Task: estimate the PET-OMat-S (machine-learned potential) result for a neutral Ir-on-Sc antisite defect (Ir_Sc) in rhombohedral Sc6IrO12 (R-3) (38 atoms per supercell, pure elements as reference).
Answer: E_form 7.99 eV

Q: What does LDA give for a neutral Hf self-interstitial (Hf_i) in trigonal Hf4Bi2AsP (P-3m1) (32 atoms per supercell, pure elements as reference) (remark: doubtful: it includes the strain energy of another functional's geometry)?
A: The E_form is 3.16 eV.

Task: estimate the mBEEF result for a neutral H monovacancy (V_H) (1-fold site) in tetragonal Cs3PdH5 (P4/mbm) (36 atoms per supercell, pure elements as reference) (remark: doubtful: it includes the strain energy of another functional's geometry).
Answer: E_form 1.20 eV

Q: What does HSE06 give for a neutral Nb monovacancy (V_Nb) in hexagonal Zr3Nb2Ge3 (P63/mcm) (32 atoms per supercell, pure elements as reference) (remark: doubtful: it includes the strain energy of another functional's geometry)?
A: The E_form is 2.45 eV.

Q: What does r²SCAN+rVV10 give for a neutral Se vacancy in Pb4S2SeTe (Pm) (32-atom cell, from the pure elements)?
A: The E_form is 2.68 eV.

Task: estimate the r²SCAN+D3(BJ)-ATM result for a neutral Se monovacancy (V_Se) (next to 3 Cd and 1 Zn) in orthorhombic Cd3ZnSSe3 (Amm2) (32 atoms per supercell, pure elements as reference).
Answer: E_form 2.91 eV

Task: estimate the r²SCAN+D3(BJ) result for a neutral Te-on-Se antisite defect (Te_Se) (site 2 of 5) in trigonal Hf4SSe5Te2 (P3m1) (36 atoms per supercell, pure elements as reference).
Answer: E_form 0.98 eV

Q: What does MACE-MPA-0 (machine-learned potential) give for a neutral Rh monovacancy (V_Rh) in tetragonal CaRh2GaGe (I4mm) (25 atoms per supercell, pure elements as reference)?
A: The E_form is 1.67 eV.